Calculated properties

In2Hf4BN (P-3m1), Se(B) center, 1 in 4 by DFT-PBEsol → density of states within about 0.4 eV of the Fermi level 0.376 states/eV per atom
ReCsF6 (R-3), (11-20) face, 4.0 Å film by DFT-PBEsol → electron affinity 5.2 eV
ZnCd4S3Se2 (Cm) by DD-RSH-CAM → theoretical widest gap near the Fermi level 2.261 eV, theoretical gap between filled and empty levels 2.261 eV
HfBa6O8 (Fm-3m), V(Ba)× center, 30-atom cell, from the pure elements by MACE-MPA-0 (machine-learned potential) → formation energy 5.5 eV
BaSc2S3 (P-3m1), (11-20) surface, 7.6 Å film by hybrid DFT (HSE06) (remark: doubtful: it includes the strain energy of another functional's geometry) → surface energy 0.8 J/m2
NiMoSrP2 (I-4m2) by PET-OMat-S (machine-learned potential) → bulk modulus 81 GPa
Bi2In2Cu (C2/c), In(Bi)× center, 30-atom cell by DFT (r2SCAN) → largest shift of a host atom 0.285 Å
Al2Ru7CoTi6 (C2) by PET-OMat-S (machine-learned potential) → formation energy -0.7 eV/atom
Mo4TaTi (Cmmm), (010) face, 19.1 Å film by r2SCAN+SOC (remark: doubtful: it includes the strain energy of another functional's geometry) → surface energy 4.1 J/m2
GaZnAgSe3 (Cm), (010) face, 6.0 Å film by DFT (r2SCAN) → surface energy 0.4 J/m2
CuPdYLa (F-43m), Ag(Cu) center, 1 in 8 by r2SCAN+rVV10 → density of states within about 0.4 eV of the Fermi level 0.693 states/eV per atom
SrP2 (P2_1/c), Te(P) center (site 2 of 3), 1 in 24 by PET-OMat-S (machine-learned potential) → substitution energy 0.6 eV
Au2Ni (I4/mmm), (110) face, 4.0 Å film by PBEsol+SOC → work function 5.4 eV
CdZn2Te3 (Cmc2_1), (100) face, 19.7 Å film by DFT (r2SCAN) → ionization energy 5.5 eV
Ru2VMg (P4/mmm), (110) face, 8.4 Å film by hybrid DFT (HSE06) → density of states within about 0.2 eV of the Fermi level 0.493 states/eV per atom
P4Se3S3 (P21) by PBEsol+D3 (remark: doubtful) → hole mass (harmonic mean over directions) 2.786 m_e
NbTaSr3O8 (R3m) by GW (G0W0 from HSE06) → theoretical band gap 6.4 eV
In5P4As (R-3m), (11-20) face, 7.7 Å film by HISS (remark: doubtful) → density of states within about 0.2 eV of the Fermi level 0.202 states/eV per atom
Ga3Cu2Zr2 (P2_1/m), V(Ga)× center (3-fold site), 28-atom cell, from the pure elements by r2SCAN+D3(BJ)-ATM → formation energy 2.4 eV
W2MoTaSe8 (Pmm2) by r2SCAN+rVV10 → density of states within about 0.4 eV of the Fermi level 0.256 states/eV per atom
TaTiC2 (I4_1/amd), O(C) center, 1 in 16 by DFT (r2SCAN) → lattice constant a 4.402 Å, lattice constant c 8.793 Å, mean distance from the doped site to its 6 nearest neighbours 2.297 Å, change in volume per atom 0.030 %
TaZrHfSe6 (P3m1), Bi(Ta) center, 1 in 4 by rev-vdW-DF2 (remark: doubtful: it includes the strain energy of another functional's geometry) → substitution energy 1.6 eV
USb2O6 (C2/m), nanosheet, 2 layers by PBEsol+D3(BJ)-ATM+SOC → ionization energy 6.0 eV
Ag3SbS2Se2 (C2), Te(S) center, 1 in 8 by BLYP (remark: doubtful: it includes the strain energy of another functional's geometry) → substitution energy 0.4 eV
Sb2SeTe2 (P2_1/m), nanosheet, 3 layers by TASK → ionization energy 4.7 eV
RhRuNbSc (F-43m) by DFT-PBEsol → density of states within about 0.4 eV of the Fermi level 0.791 states/eV per atom
SnRuVTi (F-43m), (110) face, 6.7 Å film by HSE12s → net magnetic moment 0.8 μB/atom
double perovskite CaBa2TeO6, (110) face, 8.9 Å film by DFT-PBEsol → ionization energy 5.4 eV
NbTi3N4 (Pm-3m), Ta(Nb) center, 1 in 4 by r2SCAN+D3(BJ) → density of states within about 0.4 eV of the Fermi level 0.429 states/eV per atom
NbZr3Hf (P-1), (010) face, 21.0 Å film by DFT-PBEsol → work function 3.8 eV
Cu2LaGeSi (I4mm) by hybrid DFT (HSE06) → density of states within about 0.4 eV of the Fermi level 0.227 states/eV per atom
Li2AlGaTe2Se2 (P1) by DFT-PBEsol → volume 26 Å³/atom